Calculated properties

Task: estimate the r2SCAN+rVV10 result for ZrTe6Cl6 [Pbcm].
Answer: normalized first moment of the occupied Cl 3p projected density of states about the VBM -2.75 eV

Task: estimate the r²SCAN result for BaAgScSeS2 [Cmcm].
Answer: normalized first moment of the occupied Se 4p projected density of states about the VBM -2.67 eV, n(S 3p) per atom summed over filled states 5.1 and normalized first moment of the occupied S 3p projected density of states about the VBM -2.49 eV

Task: estimate the r2SCAN+U+rVV10 result for CsGeVCl<sub>6</sub> [P312].
Answer: normalized first moment of the occupied V 3d projected density of states about the VBM -2.37 eV, n(Cl 3p) per atom summed over filled states 5.5 and normalized first moment of the occupied Cl 3p projected density of states about the VBM -3.02 eV

Q: What does r2SCAN+rVV10 give for Ag<sub>2</sub>SnSe<sub>2</sub>S [Cmc2<sub>1</sub>]?
A: The normalized first moment of the occupied Se 4p projected density of states about the VBM is -2.77 eV, the n(S 3p) per atom summed over filled states is 4.7 and the normalized first moment of the occupied S 3p projected density of states about the VBM is -3.87 eV.

Q: What does r²SCAN give for Cu<sub>2</sub>SiTe<sub>2</sub>Se [Cmc2<sub>1</sub>]?
A: The normalized first moment of the occupied Te 5p projected density of states about the VBM is -3.37 eV, the n(Se 4p) per atom summed over filled states is 4.5 and the normalized first moment of the occupied Se 4p projected density of states about the VBM is -4.76 eV.

Task: estimate the r2SCAN+rVV10 result for Rb<sub>2</sub>SnSeS<sub>2</sub> [C2/m].
Answer: normalized first moment of the occupied Se 4p projected density of states about the VBM -0.84 eV, n(S 3p) per atom summed over filled states 4.9 and normalized first moment of the occupied S 3p projected density of states about the VBM -1.57 eV

Q: What does r2SCAN+rVV10 give for RbLaTe<sub>4</sub> [P4/nbm]?
A: The normalized first moment of the occupied Te 5s projected density of states about the VBM is -11.01 eV, the n(Te 5p) per atom summed over filled states is 4.4 and the normalized first moment of the occupied Te 5p projected density of states about the VBM is -2.54 eV.

Task: estimate the r2SCAN+rVV10 result for Ba<sub>2</sub>ZnZrS<sub>5</sub> [Cmc2<sub>1</sub>].
Answer: normalized first moment of the occupied S 3p projected density of states about the VBM -1.90 eV

Task: estimate the r2SCAN+U result for Cs<sub>4</sub>NpBr<sub>7</sub> [C2/m].
Answer: normalized first moment of the occupied Br 4p projected density of states about the VBM -1.95 eV

Q: What does r²SCAN give for Ni<sub>3</sub>GeSe<sub>2</sub>S<sub>2</sub> [C2]?
A: The normalized first moment of the occupied Se 4p projected density of states about the VBM is -4.19 eV, the n(S 3p) per atom summed over filled states is 4.7 and the normalized first moment of the occupied S 3p projected density of states about the VBM is -4.86 eV.

Task: estimate the r2SCAN+rVV10 result for Tl<sub>6</sub>SeI<sub>2</sub>Br<sub>2</sub> [C2/m].
Answer: normalized first moment of the occupied I 5p projected density of states about the VBM -1.98 eV, n(Br 4p) per atom summed over filled states 5.3 and normalized first moment of the occupied Br 4p projected density of states about the VBM -2.41 eV

Task: estimate the r2SCAN+rVV10 result for AgInBr<sub>4</sub> [P-42c].
Answer: normalized first moment of the occupied Br 4p projected density of states about the VBM -1.90 eV

Task: estimate the r²SCAN result for La<sub>6</sub>CrSn<sub>2</sub>S<sub>14</sub> [P1].
Answer: normalized first moment of the occupied Sn 5s projected density of states about the VBM -9.67 eV, n(Sn 5p) per atom summed over filled states 1.9, n(S 3p) per atom summed over filled states 4.6 and normalized first moment of the occupied S 3p projected density of states about the VBM -3.37 eV

Q: What does r²SCAN give for Cu<sub>2</sub>Al<sub>2</sub>SeS<sub>3</sub> [C2]?
A: The normalized first moment of the occupied S 3p projected density of states about the VBM is -4.33 eV.

Task: estimate the r2SCAN+rVV10 result for KAc<sub>5</sub>S<sub>8</sub> [I-4].
Answer: normalized first moment of the occupied S 3p projected density of states about the VBM -1.48 eV

Q: What does r2SCAN+rVV10 give for Cs<sub>2</sub>TaI<sub>4</sub>Br<sub>2</sub> [C2/m]?
A: The normalized first moment of the occupied Br 4p projected density of states about the VBM is -3.69 eV.

Task: estimate the r2SCAN+rVV10 result for RbLaHg2Br8 [P-1].
Answer: normalized first moment of the occupied Hg 5d projected density of states about the VBM -5.74 eV, n(Br 4p) per atom summed over filled states 5.5 and normalized first moment of the occupied Br 4p projected density of states about the VBM -1.43 eV

Task: estimate the r2SCAN+rVV10 result for KNaCe<sub>2</sub>S<sub>4</sub> [Imma].
Answer: normalized first moment of the occupied S 3p projected density of states about the VBM -3.19 eV

Q: What does r2SCAN+U+rVV10 give for CsBiCuBr<sub>6</sub> [P1]?
A: The normalized first moment of the occupied Cu 3d projected density of states about the VBM is -3.45 eV, the n(Br 4p) per atom summed over filled states is 5.4 and the normalized first moment of the occupied Br 4p projected density of states about the VBM is -1.69 eV.

Q: What does r2SCAN+rVV10 give for TlAgMgCl<sub>6</sub> [P-31c]?
A: The normalized first moment of the occupied Cl 3p projected density of states about the VBM is -2.43 eV.

Q: What does r2SCAN+rVV10 give for K<sub>2</sub>BiSbS<sub>4</sub> [P2/m]?
A: The normalized first moment of the occupied Sb 5s projected density of states about the VBM is -7.61 eV, the n(Sb 5p) per atom summed over filled states is 2.2, the n(S 3p) per atom summed over filled states is 4.9 and the normalized first moment of the occupied S 3p projected density of states about the VBM is -2.17 eV.

Q: What does r2SCAN+rVV10 give for SrLaAgS3 [C2/m]?
A: The normalized first moment of the occupied S 3p projected density of states about the VBM is -2.33 eV.

Task: estimate the r2SCAN+rVV10 result for K<sub>2</sub>NaInSb<sub>2</sub> [Cmce].
Answer: normalized first moment of the occupied Sb 5s projected density of states about the VBM -8.40 eV, n(Sb 5p) per atom summed over filled states 4.2 and normalized first moment of the occupied Sb 5p projected density of states about the VBM -1.35 eV

Q: What does r2SCAN+rVV10 give for SnTe<sub>2</sub> [I-42d]?
A: The normalized first moment of the occupied Te 5p projected density of states about the VBM is -2.22 eV.

Q: What does r2SCAN+rVV10 give for BiAuTe2 [R-3m]?
A: The normalized first moment of the occupied Te 5s projected density of states about the VBM is -10.76 eV, the n(Te 5p) per atom summed over filled states is 4.4 and the normalized first moment of the occupied Te 5p projected density of states about the VBM is -2.11 eV.

Task: estimate the r2SCAN+rVV10 result for Ba2PaSb3 [C2/m].
Answer: normalized first moment of the occupied Sb 5s projected density of states about the VBM -7.93 eV, n(Sb 5p) per atom summed over filled states 4.1 and normalized first moment of the occupied Sb 5p projected density of states about the VBM -1.11 eV

Q: What does r2SCAN+rVV10 give for Cs2NaAlSb2 [Ibam, no. 72]?
A: The normalized first moment of the occupied Sb 5p projected density of states about the VBM is -1.30 eV.

Task: estimate the r2SCAN+rVV10 result for LiAgGaBr<sub>5</sub> [C2/c].
Answer: normalized first moment of the occupied Br 4p projected density of states about the VBM -1.98 eV

Task: estimate the r2SCAN+rVV10 result for SrLaAuSeS<sub>2</sub> [Cmcm].
Answer: normalized first moment of the occupied Se 4p projected density of states about the VBM -2.46 eV, n(S 3p) per atom summed over filled states 4.9 and normalized first moment of the occupied S 3p projected density of states about the VBM -2.28 eV

Task: estimate the r2SCAN+rVV10 result for LaAgTe<sub>2</sub> [P-42<sub>1</sub>m].
Answer: normalized first moment of the occupied Te 5s projected density of states about the VBM -10.48 eV, n(Te 5p) per atom summed over filled states 4.6 and normalized first moment of the occupied Te 5p projected density of states about the VBM -2.04 eV

Task: estimate the r2SCAN+rVV10 result for LaAgSe<sub>2</sub> [Pm].
Answer: normalized first moment of the occupied Se 4p projected density of states about the VBM -2.55 eV

Task: estimate the r2SCAN+U+rVV10 result for RbSnVCl<sub>6</sub> [P312].
Answer: normalized first moment of the occupied V 3d projected density of states about the VBM -2.48 eV, n(Cl 3p) per atom summed over filled states 5.5 and normalized first moment of the occupied Cl 3p projected density of states about the VBM -3.10 eV